cubic zinc(II) oxide (ZnO) in F$\bar{4}$3m, No. 216 by GGA-PBEsol → ΔE relative to the WZ phase 6.79 meV/atom